DFT results

crystal, symmetry, system, theory, remark, result
CoSi2, -, "open [11-2] step on the (111) surface, fluorite structure, unreconstructed, terrace ending in a whole Si-Co-Si layer, one layer high, from the vicinal (375) surface with terraces 9.4 Å wide, lowest-energy edge termination in PBEsol at midway chemical potentials, whose least coordinated atom is Si with 5 neighbours, with 1 more Si atom per period than the crystal and its terraces would have, for the Co atom with 6 neighbours within 2.76 Å", PBEsol, -, z − z_bulk (z along the outward normal of the vicinal surface) -0.06 Å; average change from bulk in the lengths of bonds to neighboring atoms -1.6 %; centre of the occupied d band (εd − EF) -2.08 eV
Rh, Fm-3m, "kink in the A step (close-packed, with a square microfacet) on the (111) surface, unreconstructed, from the vicinal (9 7 13) surface with kinks 6.7 Å apart and terraces 8.9 Å wide, for the Rh atom with 8 neighbours within 3.20 Å", PBEsol, -, z − z_bulk (z along the outward normal of the vicinal surface) -0.10 Å; average change from bulk in the lengths of bonds to neighboring atoms -1.3 %; centre of the occupied d band (εd − EF) -2.48 eV
cubic NiAl, Pm-3m, "[1-10] step on the (110) surface, unreconstructed, one layer high, from the vicinal (2 2 -1) surface with terraces 5.7 Å wide, second lowest-energy edge termination in PBEsol at midway chemical potentials, whose least coordinated atom is Ni with 7 neighbours, with 0.5 fewer Al atoms per period than the crystal and its terraces would have, for the Al atom with 11 neighbours within 2.98 Å", PBEsol, -, z − z_bulk (z along the outward normal of the vicinal surface) 0.12 Å; average change from bulk in the lengths of bonds to neighboring atoms 0.7 %
MoSi2, -, "[1-11] step on the (110) surface, C11b structure, unreconstructed, one layer high, from the vicinal (4 3 -1) surface with terraces 13.7 Å wide, second lowest-energy edge termination in PBEsol at midway chemical potentials, whose least coordinated atom is Si with 5 neighbours, with 1 more Si atom per period than the crystal and its terraces would have, for the Si atom with 5 neighbours within 3.13 Å", PBEsol, -, z − z_bulk (z along the outward normal of the vicinal surface) 0.12 Å; average change from bulk in the lengths of bonds to neighboring atoms 0.6 %
NiSi2, -, "B step (close-packed, with a triangular microfacet) on the (111) surface, fluorite structure, unreconstructed, terrace ending in a whole Si-Ni-Si layer, one layer high, from the vicinal (110) surface with terraces 4.4 Å wide, third lowest-energy edge termination in PBEsol at midway chemical potentials, whose least coordinated atom is Si with 3 neighbours, with 1 more Si atom per period than the crystal and its terraces would have, for the Ni atom with 7 neighbours within 2.80 Å", PBEsol, -, z − z_bulk (z along the outward normal of the vicinal surface) 0.00 Å; average change from bulk in the lengths of bonds to neighboring atoms 1.8 %; centre of the occupied d band (εd − EF) -2.86 eV
tetragonal TiO2, P42/mnm, "(110) slab, rutile-type structure, 16.3 Å slab, relaxed in the 1×1 cell, cut between atomic planes 0.71 Å apart, with O outermost on both sides, for the Ti atom 1.42 Å below the outermost atom", r²SCAN, may depend on the slab's thickness, outward displacement from the ideal bulk position -0.17 Å; in-plane displacement from the bulk position 0.01 Å; QTAIM atomic charge 2.32 e; minimum Ti-O distance 1.806 Å
tetragonal TiAl3, I4/mmm, "(110) slab, D022 structure, 16.2 Å slab, relaxed in the 1×1 cell, cut between atomic planes 1.35 Å apart, with Al outermost on one side and Ti and Al on the other, on the side cut with Ti and Al outermost, for the Al atom 2.27 Å below the outermost atom", r²SCAN, may depend on the slab's thickness; r2SCAN probably overstates the clean faces' magnetism, outward displacement from the ideal bulk position 0.19 Å; in-plane displacement from the bulk position 0.76 Å; QTAIM atomic charge -0.20 e; closest Al–Al separation 2.552 Å
cubic Si, Fd-3m, "(311) slab, 18.0 Å slab, relaxed in the 1×1 cell, cut between atomic planes 0.41 Å apart, for the outermost Si atom", r²SCAN, -, outward displacement from the ideal bulk position -0.78 Å; in-plane displacement from the bulk position 0.85 Å; QTAIM atomic charge -0.08 e; closest Si–Si separation 2.359 Å
cubic Ir, Fm-3m, "[011] step on the (100) surface, unreconstructed, one layer high, from the vicinal (5 -1 1) surface with terraces 6.8 Å wide, for the Ir atom with 7 neighbours within 3.25 Å", PBEsol, -, z − z_bulk (z along the outward normal of the vicinal surface) -0.18 Å; average change from bulk in the lengths of bonds to neighboring atoms -2.3 %; centre of the occupied d band (εd − EF) -2.86 eV
Mo, Im-3m, "step along [1-10] on the (110) surface, unreconstructed, one layer high, from the vicinal (7 7 -2) surface with terraces 10.9 Å wide, for the Mo atom with 11 neighbours within 3.25 Å", PBEsol, -, z − z_bulk (z along the outward normal of the vicinal surface) 0.00 Å; average change from bulk in the lengths of bonds to neighboring atoms -0.7 %; centre of the occupied d band (εd − EF) -2.50 eV
tetragonal MgF2, P42/mnm, "(110) slab, rutile-type structure, 16.3 Å slab, relaxed in the 1×1 cell, cut between atomic planes 0.69 Å apart, with F outermost on both sides, for the outermost F atom", r²SCAN, -, outward displacement from the ideal bulk position 0.02 Å; in-plane displacement from the bulk position 0.00 Å; QTAIM atomic charge -0.85 e; minimum F-Mg distance 1.891 Å
RuAl, Pm-3m, "step along [001] on the (110) surface, unreconstructed, one layer high, from the vicinal (210) surface with terraces 6.3 Å wide, lowest-energy edge termination in PBEsol at midway chemical potentials, whose least coordinated atom is Al with 8 neighbours, with 0.5 more Al atoms per period than the crystal and its terraces would have, for the Ru atom with 10 neighbours within 3.09 Å", PBEsol, -, z − z_bulk (z along the outward normal of the vicinal surface) -0.04 Å; average change from bulk in the lengths of bonds to neighboring atoms -1.3 %; centre of the occupied d band (εd − EF) -1.94 eV
Cu, Fm-3m, "B step (close-packed, with a triangular microfacet) on the (111) surface, unreconstructed, one layer high, from the vicinal (553) surface with terraces 9.5 Å wide, for the Cu atom with 7 neighbours within 3.03 Å", PBEsol, -, z − z_bulk (z along the outward normal of the vicinal surface) -0.12 Å; average change from bulk in the lengths of bonds to neighboring atoms -1.8 %; centre of the occupied d band (εd − EF) -2.43 eV
monoclinic Ga2O3, C2/m, "(100) slab, β-gallia-type structure, axes b < c < a, β = 104°, 17.9 Å slab, relaxed in the 1×1 cell, cut between atomic planes 1.83 Å apart, with O outermost on both sides, for the Ga atom 0.27 Å below the outermost atom", r²SCAN, -, outward displacement from the ideal bulk position -0.11 Å; in-plane displacement from the bulk position 0.07 Å; QTAIM atomic charge 1.96 e; minimum Ga-O distance 1.897 Å
cubic TiN, Fm-3m, "(100) slab, 16.9 Å slab, relaxed in the 1×1 cell, cut between atomic planes 2.12 Å apart, with Ti and N outermost on both sides, for the outermost N atom", r²SCAN, -, outward displacement from the ideal bulk position 0.04 Å; in-plane displacement from the bulk position 0.00 Å; QTAIM atomic charge -1.77 e; minimum N-Ti distance 2.122 Å
hexagonal Ti, P63/mmc, "alternating A- and B-type close-packed steps on the (0001) surface, unreconstructed, one layer high, from the vicinal (01-19) surface with terraces 11.3 Å wide, mean of two alternating steps, mean over the Ti atoms with 9 neighbours within 3.41 Å", PBEsol, -, z − z_bulk (z along the outward normal of the vicinal surface) -0.05 Å; average change from bulk in the lengths of bonds to neighboring atoms -0.5 %; centre of the occupied d band (εd − EF) -1.09 eV
cubic Pt, Fm-3m, "B step edge (close-packed, triangular microfacet) on the (111) face, unreconstructed, one layer high, from the vicinal (775) surface with terraces 15.2 Å wide, mean over the Pt atoms with 9 neighbours within 3.32 Å", PBEsol, -, z − z_bulk (z along the outward normal of the vicinal surface) 0.00 Å; average change from bulk in the lengths of bonds to neighboring atoms -0.6 %; centre of the occupied d band (εd − EF) -2.79 eV
Al3Sc, -, "open step along [11-2] on the (111) surface, L12 structure, unreconstructed, one layer high, from the vicinal (132) surface with terraces 5.8 Å wide, lowest-energy edge termination in PBEsol at midway chemical potentials, whose least coordinated atom is Sc with 6 neighbours, with 0.33 more Sc atoms per period than the crystal and its terraces would have, for the Sc atom with 6 neighbours within 3.46 Å", PBEsol, -, z − z_bulk (z along the outward normal of the vicinal surface) -0.07 Å; average change from bulk in the lengths of bonds to neighboring atoms -1.4 %; centre of the occupied d band (εd − EF) -1.24 eV
cubic FeAl, Pm-3m, "(110) slab, 16.1 Å slab, relaxed in the 1×1 cell, cut between atomic planes 2.01 Å apart, with Fe and Al outermost on both sides, for the Fe atom 0.47 Å below the outermost atom", r²SCAN, "a lower, probably false magnetic state was set aside", outward displacement from the ideal bulk position -0.13 Å; in-plane displacement from the bulk position 2.46 Å; QTAIM atomic charge -1.38 e; closest Fe–Fe separation 2.301 Å
MgAl2O4, Fd-3m, "(100) surface, spinel structure, 16.2 Å slab, relaxed in the 1×1 cell, a corrugated cut whose sides interlock by 0.22 Å, with O outermost on both sides, for the Mg atom 1.23 Å below the outermost atom", r²SCAN, "the slab may have begun to change phase, so it may depend on the thickness", outward displacement from the ideal bulk position -0.14 Å; in-plane displacement from the bulk position 0.97 Å; QTAIM atomic charge 1.70 e; minimum Mg-O distance 2.004 Å
cubic Pb, Fm-3m, "B step edge (close-packed, triangular microfacet) on the (111) face, unreconstructed, one layer high, from the vicinal (332) surface with terraces 16.1 Å wide, mean over the Pb atoms with 9 neighbours within 4.18 Å", PBEsol, -, z − z_bulk (z along the outward normal of the vicinal surface) -0.06 Å; average change from bulk in the lengths of bonds to neighboring atoms -1.2 %
cubic Al, Fm-3m, "open [11-2] step on the (111) surface, unreconstructed, one layer high, from the vicinal (465) surface with terraces 14.2 Å wide, for the Al atom with 10 neighbours within 3.41 Å", PBEsol, -, z − z_bulk (z along the outward normal of the vicinal surface) 0.19 Å; average change from bulk in the lengths of bonds to neighboring atoms 1.2 %
WSi2, -, "[1-10] step on the (110) surface, C11b structure, unreconstructed, one layer high, from the vicinal (1 1 -1) surface with terraces 7.8 Å wide, second lowest-energy edge termination in PBEsol at midway chemical potentials, whose least coordinated atom is Si with 5 neighbours, stoichiometric, mean over the Si atoms with 9 neighbours within 3.13 Å", PBEsol, -, z − z_bulk (z along the outward normal of the vicinal surface) 0.10 Å; average change from bulk in the lengths of bonds to neighboring atoms 1.1 %
hexagonal SiC, P63mc, "(0001) slab, 4H polytype, 20.1 Å slab, relaxed in the 1×1 cell, cut between atomic planes 1.89 Å apart, with Si outermost on one side and C on the other, on the side cut with Si outermost, for the outermost Si atom", r²SCAN, may depend on the slab's thickness, outward displacement from the ideal bulk position -0.01 Å; in-plane displacement from the bulk position 0.00 Å; QTAIM atomic charge 2.06 e; minimum Si-C distance 1.879 Å; site-resolved magnetic moment 0.27 μ_B